formula  symmetry  method  remark  formation energy [eV per atom]  expt.
ordered CuIn0.5Al0.5O2  P2/m  LDA  -  -1.7  -
O5Pb3Ti  I4/mcm  PBEsol  -  -1.7  -
ordered Zr0.25Hf0.75O2  P2/m  PBE  doubtful: it includes the strain energy of another functional's geometry  -3.4  -
Bi2SnTe4  Cccm  PBE  -  -0.1  Bi2SnTe4 (R-3m): formation enthalpy = -170.5 kJ/mol (298 K, EMF)